Calculated properties

[harmonic transition-state theory on r2SCAN+rVV10//rev-vdW-DF2] MoO(NH3)Cl2* decomposition to MoO(NH3)Cl* + Cl* over Mo/N-terminated β-Mo2N(001) (remark: the same calculation in rev-vdW-DF2 missed its lab check on barriers): log10 of the forward rate constant in s⁻¹ (200 °C) = 12.6, log10 of the forward rate constant in s⁻¹ (300 °C) = 12.6, log10 of the forward rate constant in s⁻¹ (400 °C) = 12.7, log10 of the backward rate constant in s⁻¹ (300 °C, per site at unit coverages) = 9.3
[r2SCAN with HSE06 band edges] hafnon (HfSiO4), interstitial aluminum (Al_i), with the pure elements as reservoirs (remark: a lower state may be missing; an unsure finite-size correction; not checked against measurements): formation energy with Fermi level in mid gap = 1.28 eV, most stable charge with Fermi level in mid gap = 3 e
[r2SCAN meta-GGA] amorphous SiO2 with one added Ga atom, charge +2, mean over cells' lowest sites (remark: this method missed its lab check; a learned potential made the glass): distance from Ga to its nearest atom = 1.89 Å
[r2SCAN meta-GGA] monoclinic HfO2 (space group P21/c), Mo on Hf's site, in its lowest form at each charge (remark: the supercell may bias an open shell's anisotropy; not checked against measurements): slope of the formation energy with tensile biaxial strain in the (001) plane (charge 0) = 34 meV/%, slope of the formation energy with tensile strain under uniaxial stress along [100] (charge 0) = 6 meV/%
[HSE06 on r2SCAN geometries] amorphous mixed oxide of indium, gallium and zinc in the atomic proportions 4:2:3, Ga atom (bonded to 4 O; 2.52 Å from the defect) at interstitial H (charge -1; as H on metal; nearest metals Zn at 1.7 Å, In at 2.0 Å, Ga at 2.5 Å, Zn at 3.0 Å and In at 3.1 Å) (remark: such values missed their lab check; a learned potential made the glass; usually not the lowest form at this charge; includes a lasting rearrangement of the glass): quadrupole coupling C_Q of ⁷¹Ga = -8.4 MHz
[r2SCAN+rVV10] N2H4 adsorbed on Mo(110)-(2×1)-O with 0.5 ML O in threefold hollows, coverage 0.89 per nm², intact: shortest bond from adsorbate N to surface Mo = 2.31 Å, largest change in N-N bond length on adsorption = 0.021 Å, largest change in N-H bond length on adsorption = 0.011 Å
[LAK on r2SCAN geometries] amorphous Ga2O3, O atom (bonded to 3 Ga; 3.75 Å from the defect) at interstitial H (charge -1; as H on metal; nearest metals Ga at 1.6 Å, Ga at 2.1 Å, Ga at 2.8 Å, Ga at 2.8 Å and Ga at 3.5 Å) (remark: such values missed their lab check; a learned potential made the glass; usually not the lowest form at this charge): quadrupole coupling C_Q of ¹⁷O = 5.47 MHz
[binary-encounter-Bethe (BEB) theory on Hartree-Fock orbitals with an ωB97M-V threshold] gaseous GaCl3(py), name: trichloro(pyridine)gallium (remark: not checked against measurements): total electron-impact ionization cross section at 100 eV = 22.0 Å², total electron-impact ionization cross section at 200 eV = 17.7 Å², total electron-impact ionization cross section at 500 eV = 10.5 Å², total electron-impact ionization cross section at 1000 eV = 6.48 Å²
[rev-vdW-DF2] HCHO adsorbed on Si-terminated HfSi(210) (axes b < c < a): zero-point energy change on adsorption = 0.06 eV, net Bader charge on the adsorbate = -1.13 e, work function change on adsorption (one adsorbate per 1.07 nm²) = 0.06 eV, highest harmonic wavenumber of the adsorbate = 2910 cm-1
[DFT (PBEsol)] Rh (space group Fm-3m), Sc on Rh's site at the 1/2⟨110⟩ 60° dislocation, Burgers vector 1/2⟨110⟩, line along ⟨110⟩, glide plane (111), one defect per 8.0 Å of line (remark: the same calculation in r2SCAN missed its lab check in other metals): binding energy to the dislocation (positive if they attract) = 0.67 eV
[ωB97M-V//ωB97X-D3(BJ)] gas-phase dissociative ionization e⁻ + IrMe(CO)4 → Ir(CO)4⁺ + CH3 + 2 e⁻ (remark: not checked against measurements): thermochemical threshold energy at 0 K = 9.05 eV
[rev-vdW-DF2//r2SCAN+rVV10] HfF4(100) with a single extra HfF4 formula unit, reaction Hf* + 4 F* + 3 CH4(g) → HfF(CH3)3(g) + 3 HF(g) at the added Hf atom (originally bonded to 6 F), 1.52 nm² cell (remark: r2SCAN+rVV10 missed its lab check on which materials etch): overall reaction energy per atom removed = 8.44 eV
[r2SCAN meta-GGA] Ca,Ta-codoped polar orthorhombic ZrO2 (Pca2₁) with 3.12% Ca and 6.25% Ta on the cation sites, stress-free, one quasi-random Zr29Ta2CaO64 cell, lowest unconstrained path found for polarization reversal in 32 formula units (remark: not checked against measurements): switching barrier = 33.0 meV per formula unit
[DFT (PBEsol)] perovskite SrTiO3 with 1 Hf for Ti in 4 formula units, (111) film at +2% biaxial strain, space group P1, pseudocubic axes a ≤ b ≤ c (remark: the same calculation in PBEsol on the r2SCAN+rVV10 structure missed its lab check; for one orientation of the dopants): optical permittivity along a = 5.42, optical permittivity along b = 5.46, optical permittivity along c = 5.34
[HISS] interstitial hydrogen near the Si3N4/Si(001) heterointerface, 1.0 Å into the Si from interface 1, bonded to 1 N at charge +1, bonded to 1 Si at charge -1, Fermi level at the VBM of Si, against H2 molecules (remark: one site in one model; not checked against measurements): formation energy (charge +1) = -0.49 eV, formation energy (charge 0) = 0.78 eV, formation energy (charge -1) = 1.63 eV
[r2SCAN+rVV10] butane adsorbed on hydroxylated α-Al2O3(0001), with 15.3 bridging OH per nm², coverage 0.73 per nm², intact: shortest nonbonded distance from adsorbate H to surface H = 2.03 Å
[r2SCAN meta-GGA] an O vacancy near the interface of amorphous HfO2 on amorphous Al2O3, 0.3 Å into the amorphous Al2O3 from interface 2, at a site bonded to 1 Al + 2 Hf (remark: one site in one model; a metastable level in HSE06; the same calculation in HSE06 missed its lab check): transition level above valence band of amorphous HfO2 (+1/0) = 2.64 eV
[r2SCAN meta-GGA] diamond-cubic Ge (space group Fd-3m, cubic), substitutional barium (Ba_Ge): unpaired electrons (charge 0) = 0.0, unpaired electrons (charge -1) = 1, unpaired electrons (charge -2) = 0.0, local moment on the Ba atom (charge -1, in its PAW sphere) = 0.01 μB
[ωB97M(2) with measured sublimation enthalpies and rev-vdW-DF2's formation energy of the solid] the reaction Co(acac)3(g) + Al(C2H5)3(g) → CoAl(s) + 15/2 C2H4(g) + 6 CO(g) + 3 H2(g), acac: acetylacetonate (remark: the same calculation in ωB97M-V missed its lab check): reaction enthalpy at 298 K = 9.73 eV
[transition-state theory on HSE06-D3(BJ)//r2SCAN+rVV10] β-Si3N4 (0001) surface with NH2 and NH densities of 6.0 and 6.0 nm⁻², respectively, reaction N-SiH2Cl* + N2H4 → N-SiH2(NHNH2)* + HCl (co-reactant's ligand exchange; following N-H* + SiH2Cl2 → N-SiH2Cl* + HCl; the grafted Si is bonded to one NH of the surface), 1.50 nm² cell (remark: r2SCAN+rVV10 missed its lab check on barriers; the products lie above the transition state): log10 of the rate constant of crossing the barrier in s⁻¹ (from the adsorbed state, 300 °C) = 6.9, log10 of the rate constant of crossing the barrier in s⁻¹ (from the adsorbed state, 400 °C) = 7.5
[r2SCAN+rVV10] amorphous SiBCN with 8% H (modelled as Si28B24N54C8H10), reaction B-N + H2 → B-H + H-N of one molecule with one B-N bond, at one 1.46 Å bond picked as typical, with the attacked B bonded to 2 N and 1 C, and the leaving N to 2 B and 1 Si at angles of 113° and 137° to the bond, at the transition state (remark: the glass is a bond-switching model; other bonds change too): imaginary wavenumber with the rest of the glass held still = 1177 cm-1, distance from the attacked B to the leaving N = 1.75 Å, distance from the attacked B to the molecule's attacking H = 1.32 Å, distance from the molecule's attacking H to the transferred H = 1.02 Å, distance from the leaving N to the transferred H = 1.40 Å
[scalar-relativistic r2SCAN] two-atom system of uncharged As and Pt in free space, lowest electronic state found, relative to the separate atoms (remark: not checked against measurements; lacks spin-orbit coupling, which matters here): interaction energy (1.8 Å apart) = -0.905 eV, interaction energy (2 Å apart) = -3.421 eV
[DFT (PBEsol)] (Li, Hf)-codoped w-AlN with Li on 4.17% and Hf on 8.33% of cation sites, stress-free, one quasi-random Al42Hf4Li2N48 cell (remark: the same calculation in HSE06 missed its lab check): computed band gap (counting any defect levels) = 3.0 eV
[r2SCAN meta-GGA] wurtzite Al0.75Sc0.25N with compensating vacancies on 4.17% of the cation sites and compensating vacancies on 4.17% of the N sites, stress-free, one quasi-random Al34Sc12N46 cell (remark: the same calculation in r2SCAN+rVV10 missed its lab check): electromechanical coupling kt² = 25.1 %